When a H<sub>i</sub>-Vac<sub>In</sub> pair in zinc-blende indium phosphide (charge -1, spin 1/2, about Cs symmetry, nucleus: P with 4 In at 2.56 to 2.57 Å, 4.06 Å from the atom with the most spin, mean of 2 alike) is calculated with hybrid DFT (HSE06) (remark: the isotropic part lacks core polarization), the isotropic ³¹P hyperfine coupling constant is 33.2 MHz and the anisotropic part of the ³¹P hyperfine tensor, (A∥ − a<sub>iso</sub>)/2 is 15.9 MHz.
We ran DD-PBE0 on HSE06 geometries on a H<sub>i</sub>-Vac<sub>Ga</sub> pair in 3C-gallium phosphide (charge -1, spin 1/2, about Cs symmetry, nucleus: P with 4 Ga at 2.36 to 2.38 Å, 3.8 Å from the atom with the most spin) (remark: the isotropic part lacks core polarization) and found that its isotropic ³¹P hyperfine coupling constant is 29.0 MHz and its anisotropic part of the ³¹P hyperfine tensor, (A∥ − a<sub>iso</sub>)/2 is 16.1 MHz.